According to PBE+D3(BJ), a vanadium dopant on a Ti site in ordered Hf₀.₅Ti₀.₅Cl₄ (P2, no. 3) (1 in 4) has a lattice constant a of 6.066 Å, a lattice constant b of 7.306 Å, a lattice constant c of 6.239 Å, a mean distance from the doped site to its 6 nearest neighbours of 2.341 Å and a change in volume per atom of -0.466 %. At the DFT (PBEsol) level, Cs2BrI (P4/mmm) shows a lattice constant a of 4.378 Å, a lattice constant c of 8.777 Å, a density of 4.665 g/cm³, a mean distance to the nearest neighbour of 3.762 Å and a mean distance from Cs to its 14 nearest neighbours of 4.047 Å.